Computed values

RPA+rSE@PBEsol//r²SCAN+rVV10 run on SiH4 on bare alpha-Al2O3(0001), intact molecule, surface coverage 0.73 nm^-2 (remark: not checked against measurements; at best metastable, as a reacted form is lower in r2SCAN+rVV10) finished: adsorption energy (negative if bound) = -0.52 eV
RPBE//rev-vdW-DF2 run on SiF2 adsorbed on Si-terminated Mo5Si3(110) (remark: the same calculation in rev-vdW-DF2 missed its lab check) finished: adsorption energy (negative if bound) = -1.75 eV, formation energy (against HF(g), SiH4(g) and H2(g)) = -2.64 eV
RPBE-D3//r²SCAN+rVV10 run on NH3 on alpha-cristobalite SiO2(101) bearing 4.9 surface Si-CH3 groups per nm², intact molecule, surface coverage 0.61 nm^-2 (remark: not checked against measurements) finished: adsorption energy (negative if bound) = -0.27 eV
ωB97M-V//r²SCAN+rVV10 run on TiCl4 adsorbate on bixbyite Y2O3(111) bearing 9.3 F per nm² from fluorination, intact molecule, surface coverage 0.52 nm^-2 (remark: not checked against measurements; one of several forms of this termination) finished: adsorption energy (negative if bound) = -2.63 eV
vdW-DF2 run on Ti(OMe)4 adsorbed on bare Co(0001), intact molecule, surface coverage 0.68 nm^-2 (remark: the same calculation in r2SCAN+rVV10 missed its lab check; counts from the monomer, though the vapour can be largely dimers) finished: adsorption energy (negative if bound) = -0.75 eV
RPBE-D3//r²SCAN+rVV10 run on Pt(MeCp)Me3 adsorbed on AlN(0001), with NH2 on three in four of the top Al atoms and NH3 on the rest, intact molecule, surface coverage 1.00 nm^-2 (remark: not checked against measurements; the slab has an unscreened polarization field) finished: adsorption energy (negative if bound) = -0.64 eV
rev-vdW-DF2 run on EtI adsorbed on bare Mo(110), intact molecule, surface coverage 0.89 nm^-2 (remark: the same calculation in r2SCAN+rVV10 missed its lab check; at best metastable, as a reacted form is lower in r2SCAN+rVV10) finished: adsorption energy (negative if bound) = -1.41 eV
HSE06-D3//r²SCAN+rVV10 run on TiCl4 on the P-dimer-terminated InP(100)-(2×2) surface with one H on each dimer, intact molecule, surface coverage 0.72 nm^-2 (remark: not checked against measurements) finished: adsorption energy (negative if bound) = -1.37 eV
optB88-vdW//rev-vdW-DF2 run on C2H6 adsorbed on the Rh(211) surface (remark: the same calculation in rev-vdW-DF2 missed its lab check) finished: adsorption energy (negative if bound) = -0.42 eV, formation energy (against CH4(g) and H2(g)) = 0.30 eV
rev-vdW-DF2//r²SCAN+rVV10 run on CoCp(CO)2 adsorbed on Si(100)-(2×1), with one NH2 and one H on each dimer, and every NH2 on the same side of the row, coverage 0.85 per nm², intact (remark: not checked against measurements) finished: adsorption energy (negative if bound) = -0.54 eV
ωB97M-V//r²SCAN+rVV10 run on acetic acid adsorbed on fluorinated monoclinic HfO2(001), with 7.6 bridging F per nm², intact molecule, surface coverage 0.95 nm^-2 (remark: not checked against measurements; one of several forms of this termination; the surface is metastable, as it has a lower form) finished: adsorption energy (negative if bound) = -1.67 eV
rev-vdW-DF2 run on Ru(C6H6)(chd) adsorbed on Ru(0001) precovered with 1.3 chd per nm², 1.59 nm² cell, chd: 1,3-cyclohexadiene (remark: this method missed its lab check on clean surfaces; the search may have missed a lower arrangement of the layer) finished: adsorption energy (negative if bound) = -1.23 eV, change in adsorption energy from the clean surface (positive if weaker) = 0.53 eV
RPBE//rev-vdW-DF2 run on CoCp2 adsorbed on Co/Si-terminated CoSi(100) (remark: the same calculation in rev-vdW-DF2 missed its lab check) finished: adsorption energy (negative if bound) = -0.29 eV, formation energy (against Co(s), CH4(g) and H2(g)) = 13.28 eV
r²SCAN+rVV10//rev-vdW-DF2 run on HCl adsorbed on I-precovered Ir(111) with 5.8 I atoms per nm², surface cell area 1.03 nm² (remark: the same calculation in rev-vdW-DF2 missed its lab check on clean surfaces) finished: adsorption energy (negative if bound) = -0.53 eV
HSE06-D3//r²SCAN+rVV10 run on TiCl4 adsorbed at a hydroxylated β-Ga2O3(010) surface with 5.8 singly coordinated and 5.8 bridging OH per nm², intact molecule, surface coverage 0.73 nm^-2 (remark: not checked against measurements) finished: adsorption energy (negative if bound) = -1.96 eV
vdW-DF2 run on C2H5 on an otherwise clean Cu(111) surface, intact molecule, surface coverage 1.14 nm^-2 (remark: the same calculation in r2SCAN+rVV10 missed its lab check) finished: adsorption energy (negative if bound) = -0.98 eV
RPBE//rev-vdW-DF2 run on cyclic adsorbate CH2CH2CH2CH2CHCH on the Si termination of hexagonal MoSi2(10-11) (remark: the same calculation in rev-vdW-DF2 missed its lab check) finished: adsorption energy (negative if bound) = -0.51 eV, formation energy (against CH4(g) and H2(g)) = 5.52 eV
RPBE-D3//r²SCAN+rVV10 run on EtOH adsorbed on amorphous InGaZnO4 with 6.9 OH per nm², intact molecule, surface coverage 0.86 nm^-2 (remark: not checked against measurements; one small patch, and a learned potential made the glass; the surface is metastable, as it has a lower form) finished: adsorption energy (negative if bound) = -0.79 eV
RPBE//rev-vdW-DF2 run on SiH3N(CH3)2 adsorption on Ru/Si-terminated CsCl-type RuSi(110) (remark: the same calculation in rev-vdW-DF2 missed its lab check) finished: adsorption energy (negative if bound) = -0.89 eV, formation energy (against CH4(g), NH3(g), SiH4(g) and H2(g)) = 1.25 eV
RPBE run on N2H4/CoSi2(111), clean surface, Si-Co-Si trilayer termination, intact molecule, surface coverage 0.91 nm^-2 (remark: not checked against measurements) finished: adsorption energy (negative if bound) = -0.76 eV
r²SCAN+rVV10 run on Ru(EtCp)2 adsorbed on TiN(111), with a full layer of NH in the places of the next N, intact molecule, surface coverage 0.68 nm^-2 (remark: not checked against measurements; an idealized termination) finished: adsorption energy (negative if bound) = -0.93 eV
r²SCAN+rVV10 run on H2O adsorbed on H-terminated Ge(100)-(2×1) with one H per dimer atom, intact molecule, surface coverage 0.78 nm^-2 (remark: not checked against measurements) finished: adsorption energy (negative if bound) = -0.26 eV
RPBE//rev-vdW-DF2 run on AlH3(N(CH3)3) adsorbed on Al/Ni-terminated NiAl(110) precovered with 2.4 acac per nm², 1.64 nm² cell, acac: acetylacetonate (remark: the same calculation in rev-vdW-DF2 missed its lab check on clean surfaces) finished: adsorption energy (negative if bound) = 0.09 eV
RPBE//rev-vdW-DF2 run on AlH3 adsorbed on the Al-terminated θ-CuAl2(001) surface (remark: the same calculation in rev-vdW-DF2 missed its lab check) finished: adsorption energy (negative if bound) = -1.58 eV, formation energy (against Al(s) and H2(g)) = -0.28 eV
ωB97M-V//r²SCAN+rVV10 run on CoCp2 adsorbed on β-Si3N4(0001) with 6.0 F and 6.0 NH per nm², intact molecule, surface coverage 0.67 nm^-2 (remark: not checked against measurements) finished: adsorption energy (negative if bound) = -0.59 eV
optB88-vdW//rev-vdW-DF2 run on BCl3 adsorbed on W(110) (remark: the same calculation in rev-vdW-DF2 missed its lab check) finished: adsorption energy (negative if bound) = -2.01 eV, formation energy (against HCl(g), BH3(g) and H2(g)) = -4.43 eV